Calculated properties

Q: What does GGA-PBEsol give for a supported Ag_6 cluster on bare InP(110) (lowest form found, unreacted with the surface) (remark: the same calculation in r2SCAN+rVV10 missed its lab check; includes a change of depth between the clusters; a larger cell may hold a lower, longer shape)?
A: The E_4 + E_2 − E$_{N}$ (adsorbed clusters, N the total number of atoms) is -0.33 eV.

Q: What does HSE06 ΔSCF on r2SCAN geometries give for an O atom (neighbours In at 2.07 Å (which has 5 O), In at 2.12 Å (6 O), In at 2.13 Å (6 O); 2.69 Å from the defect) at interstitial H (charge -1; as H on metal; nearest metals In at 1.8 Å, Ga at 2.3 Å, In at 2.9 Å, In at 2.9 Å and In at 3.7 Å) in non-crystalline In–Ga–Zn oxide with [In]:[Ga]:[Zn] = 10:1:1 (remark: not checked against measurements; a learned potential made the glass; usually not the lowest form at this charge; without the cell's charged background, about 0.2 eV higher per unit of positive charge)?
A: The O 1s XPS binding energy shift vs. the mean over O atoms in the defect-free film is -0.42 eV.

Q: What does optB86b-vdW on r2SCAN geometries give for Sn on P's site in MoP (space group P-6m2) (rich limits set by the pure elements or spontaneous vacancies, ignoring other compounds) (remark: not checked against measurements)?
A: The Sn impurity formation energy in the Mo-rich limit, referenced to bulk Sn is 1.71 eV and the Sn impurity formation energy in the P-rich limit, referenced to bulk Sn is 3.08 eV.

Q: What does PBEsol on HSE06 geometries give for the Ge$_{\mathrm{Al}}$–V$_{\mathrm{N}}$ complex in 2H-aluminium nitride (charge -3, spin 1/2, about Cs symmetry, nucleus: Al with 3 N at 1.91 to 1.92 Å and 1 Ge at 2.37 Å, 2.37 Å from the atom with the most spin)?
A: The ²⁷Al C$_{Q}$ is -4.17 MHz and the Voronoi spin population of the atom is 0.031 electrons.

Q: What does r²SCAN give for In$_{\mathrm{Nb}}$ in niobium trialuminide (space group I4/mmm, no. 139)?
A: The Bader charge on In is -0.61 e, the μ(In) is 0 Bohr magnetons, the relaxation volume ΔV$_{rel}$ is 10.6 Å^3 and the minimum In-Al distance is 2.80 Å.

Q: What does r2SCAN on r2SCAN+rVV10 geometries give for a C atom (bonded to 3 H and C; one of 4 alike) of intact adsorbed Hf(NEtMe)4 on uncovered, distorted (100) face of TaN in its cubic phase (coverage 0.65 per nm²) (remark: the thin slab distorts; the surface is metastable, as it has a lower form; the hole is probably overscreened in this small cell; a charge-transfer final state, so the main line may lie higher)?
A: The Bader atomic charge q(C) in the core-hole final state, hole charge counted is -1.19 e and the adsorbate's uptake of Bader electrons in response to core ionisation (overstates the charge transfer) is 0.83.

Task: estimate the r2SCAN on r2SCAN+rVV10 geometries result for the reaction Si-O + CH3OH → Si-OCH3 + H-O of one molecule with one Si-O bond in amorphous Si2N2O (at one 1.64 Å bond picked as typical, with the attacked Si bonded to 1 O and 3 N, and the leaving O to 2 Si at an angle of 114° to the bond) (remark: barely checked against measurements; a learned potential made the glass; probably about 0.2 eV too low, to judge by coupled cluster on molecules; the attacked bond doesn't fully break; a higher saddle may lie on the way).
Answer: reaction barrier measured from the free molecule and the empty glass 3.81 eV

Q: What does r2SCAN ΔSCF on r2SCAN+rVV10 geometries give for a surface Ir atom (bonded to 9 Ir, and to C of the adsorbate; level with the adsorbate-free surface's top heavy atom; one of 4 alike) beside the adsorbed product of the step CCTBA → CO* + C11H10Co2O5* (CCTBA dissociates at its Co-C bond) on uncovered (111) face of iridium (coverage 0.98 per nm²) (remark: its lab check passed, but had no case like this; the product may have lower forms)?
A: The Ir 4f7/2 core-level binding energy (CLBE, Fermi-level reference, aligned to one measured peak) is 60.43 eV, the Ir 4f7/2 CLS relative to the substrate component is -0.38 eV, the Ir 4f7/2 initial-state shift vs. the substrate line is -0.45 eV and the core-hole screening contribution to the Ir 4f7/2 BE shift relative to the substrate signal is 0.07 eV.

Task: estimate the HSE result for an O vacancy with added F near the interface of Al2O3 on Ge(001) (0.4 Å into the amorphous Al2O3 from interface 1, the upper (001) face of Ge against Al2O3) (remark: one site in one model; includes a wider rearrangement of the stack; its depth differs with its charge; this method missed its lab check).
Answer: +1/-1 CTL with respect to the VBM of Ge 0.41 eV

Task: estimate the r2SCAN+rVV10//rev-vdW-DF2 result for the reaction MoO2(acac)2* → MoO2(acac)* + acac* on Mo(110) precovered with 4.6 O per nm² (1.75 nm² cell, acac: acetylacetonate) (remark: the same calculation in rev-vdW-DF2 missed its lab check on clean surfaces' barriers; DFT didn't follow the whole path; further bonds break past the saddle).
Answer: activation barrier relative to the adsorbed reactant 0.95 eV, E$_{a}$,app (from the gas-phase reactant) -5.20 eV and transition-state energy relative to that on the clean surface, both referenced to the gas phase 1.37 eV

Task: estimate the rev-vdW-DF2 + harmonic transition-state theory result for O out-diffusion at Si-terminated ZrSi$_{2}$(021) (axes c < a < b, the most weakly bound atom of an adsorbed layer of 4.9 O atoms/nm² (3 per cell), with the others left on the surface, from its most stable site 2.58 to 5.16 Å deep to that up to 2.58 Å deep) (remark: not checked against measurements).
Answer: decadic logarithm of the 200 °C rate coefficient in s⁻¹ 7.4, decadic logarithm of the 300 °C rate coefficient in s⁻¹ 8.4 and decadic logarithm of the 400 °C rate coefficient in s⁻¹ 9.1

Q: What does HSE give for Cd$_{\mathrm{Sn}}$ in rutile tin(IV) oxide (charge -1, spin 1/2, about C2h symmetry, nucleus: Sn with 6 O at 2.01 to 2.08 Å, 3.63 Å from the atom with the most spin, mean of 4 alike) (remark: the isotropic part lacks core polarization)?
A: The isotropic component of the tin-119 hyperfine tensor is 72.8 MHz and the anisotropic ¹¹⁹Sn hyperfine coupling constant b (A∥ = a + 2b) is -1.51 MHz.

Q: What does r²SCAN give for potassium metatantalate (space group Pm$\bar{3}$m, no. 221) (cubic perovskite structure, in tension along [110], other stresses relaxed) (remark: run without spin, though a magnetic state lies lower at the highest stress; past the first instability in r2SCAN)?
A: The lowest phonon frequency at 1% tensile strain (small-supercell wavevectors, translational modes excluded, negative if imaginary) is -1.73 THz, the lowest phonon frequency at 2.5% tensile strain (small-supercell wavevectors, translational modes excluded, negative if imaginary) is -3.48 THz, the lowest phonon frequency at 5% tensile strain (small-supercell wavevectors, translational modes excluded, negative if imaginary) is -5.46 THz, the lowest phonon frequency at 7.5% tensile strain (small-supercell wavevectors, translational modes excluded, negative if imaginary) is -7.08 THz, the lowest phonon frequency at 12.5% tensile strain (small-supercell wavevectors, translational modes excluded, negative if imaginary) is -10.58 THz and the lowest phonon frequency at 20% tensile strain (small-supercell wavevectors, translational modes excluded, negative if imaginary) is -14.78 THz.

Task: estimate the ωB97M-V//ωB97X-D3(BJ) result for the gas-phase ligand exchange SiH2Cl2 + SiH4 → SiH3Cl + SiH3Cl (remark: not checked against measurements).
Answer: enthalpy of reaction at 298 K 7.7 kJ/mol, reaction Gibbs energy Δ$_{r}$G at 100 °C and 1 bar 4.0 kJ/mol, reaction Gibbs energy Δ$_{r}$G at 200 °C and 1 bar 3.0 kJ/mol, reaction Gibbs energy Δ$_{r}$G at 300 °C and 1 bar 2.1 kJ/mol and reaction Gibbs energy Δ$_{r}$G at 400 °C and 1 bar 1.1 kJ/mol

Q: What does DLPNO-CCSD(T)/CBS//B3LYP-D4 plus ωB97M-V/SMD solvation give for the formation of AsH$_{3}$ and AlBr(OH)$_{2}$(H$_{2}$O) from HBr and Al(OH)$_{2}$(AsH$_{2}$)(H$_{2}$O) in aqueous solution (undissociated molecules at 1 mol/L in pure water, no explicit solvent) (remark: checked against only a few measurements)?
A: The G(products) − G(reactants) at 25 °C is -121.2 kJ/mol.

Q: What does r2SCAN molecular dynamics give for the recoil ejection of Al from the surface of Al(100) without adsorbates (kick along the outward normal to the Al atom, which has 12 Al-Al bonds to the surface and lies 2.03 Å below the highest atom, 1.27 nm² cell at 0 K, one trajectory after a recoil of 12.36 eV)?
A: The local magnetic moment in the atomic spheres of the Al at 51.96 fs is 0.00 Bohr magnetons, the local magnetic moment in the atomic spheres of the Al at 60.12 fs is 0.00 Bohr magnetons, the local magnetic moment in the atomic spheres of the Al at 70.64 fs is 0.00 Bohr magnetons, the local magnetic moment in the atomic spheres of the Al at 80.14 fs is 0.00 Bohr magnetons, the local magnetic moment in the atomic spheres of the Al at 92.55 fs is 0.00 Bohr magnetons and the local magnetic moment in the atomic spheres of the Al at 106.24 fs is 0.00 Bohr magnetons.

Task: estimate the r2SCAN on r2SCAN+rVV10 geometries result for the adsorbed product of the step O-H* + SiH2Cl2 → O-SiH2Cl* + HCl on hydroxylated wurtzite ZnO(10$\bar{1}$0) with 3.0 terminal OH, 3.0 bridging OH and 3.0 H$_{2}$O per nm² (coverage 0.75 per nm²) (remark: the product may have lower forms).
Answer: E$_{vac}$(with adsorbate) − E$_{vac}$(without adsorbate) 0.24 eV

Task: estimate the r²SCAN result for a free-standing 1.26 nm thick (101) film of Ru2Al3 (space group I4/mmm) (21 atomic layers, both faces Al-terminated and cut 0.58 Å above the next Al layer, 300 K, current along [1-1-1]) (remark: not checked against measurements).
Answer: G$_{ball}$/W 5.15 G₀/nm, ballistic conductance per unit area 0.316 ×10¹⁵ S/m², ratio of ballistic conductance per cross-sectional area to that of the bulk 0.966 and fraction of bulk conductivity at the same constant scattering time 0.750

Task: estimate the TASK on r2SCAN geometries result for AlSb (F-43m) at 6.25% Si occupancy of the Sb site (1.1×10²¹ Si atoms per cm³) (periodic array of neutral dopants, at the undoped r2SCAN+rVV10 lattice, no spin-orbit coupling) (remark: not checked against measurements).
Answer: shift of the valence band maximum on doping, referenced to the host atomic cores 0.133 eV, retained spectral weight at the valence band maximum (VBM) 99 %, fraction of the valence band edge state on silicon 4.1 %, ΔE$_{CBM}$ (doped minus undoped, host cores aligned) 0.072 eV, spectral weight P$_{Km}$(k) of the conduction band edge state 100 % and Si contribution to the conduction band minimum 1.6 %

Task: estimate the B3LYP-D4/C-PCM with no outer waters result for Pt(SO$_{4}$)(OH)(H$_{2}$O)$_{2}$⁻ (aq) (square planar, singlet, ligand bound by 1 sulfuryl O; ligand, in any protonation state: sulfate).
Answer: highest harmonic vibrational frequency 3774 1/cm

Task: estimate the r2SCAN on r2SCAN+rVV10 geometries result for a surface Si atom (bonded to 3 Ni, and to N of the adsorbate; 0.3 Å above the adsorbate-free surface's top heavy atom) beside intact adsorbed Ta(NtBu)(NEt2)3 on bare NiSi(010), in the setting Pnma, whose b is the shortest axis (coverage 0.44 per nm²) (remark: the thin slab distorts; the surface is metastable, as it has a lower form).
Answer: initial-state Bader charge of Si (no core hole) 0.66 e and Bader atomic charge q(Si) in the core-hole final state, hole charge counted 0.03 e

Task: estimate the RPBE on rescaled rev-vdW-DF2 geometries result for a ferromagnetic Ni(100) slab with one H-for-Ni substitution 3.4 Å below the surface (H sits at the side of the vacancy, whose formation is included) (remark: the same calculation in rev-vdW-DF2 missed its lab check on pure metals).
Answer: E$_{f}$(H_Ni) with μ_H = ½ E(H$_{2}$, g) and μ_Ni from ferromagnetic bulk Ni 1.42 eV and segregation energy E$_{seg}$ with respect to the same type of site at a depth of 5.2 Å (negative if this site is favoured) 0.06 eV

Task: estimate the RPBE//r2SCAN+rVV10 result for the reaction O-InEt2* + O3 → O-InEt(OOOEt)* (oxidant's insertion; following O-H* + InEt3 → O-InEt2* + C2H6; the grafted In is bonded to one O and one OH of the surface) on hydroxylated (101) surface of α-cristobalite SiO$_{2}$, 4.9 OH nm⁻², all single silanols (1.63 nm² cell) (remark: not checked against measurements).
Answer: E(product) − E(separated reactants) -2.21 eV and energy of reaction from isolated reactants to product, at the best site identified -2.40 eV

Task: estimate the ωB97M-V/SMD//B3LYP-D4 result for the second transition state in the aqueous cleavage of the Si-N bond of Si(OSiH3)(NH2)2-NHSiH3 (a cluster model of silicon oxynitride) by water (helped by NH3) (3 further explicit waters, etchant at 1 mol/L, associative path; at this point: H transfer).
Answer: Wiberg bond order (WBO) of the silicon–nitrogen bond to the leaving group 0.73, IAO partial charge of the central Si 1.73 e and net atomic charge of the leaving N from IAO population analysis -1.18 e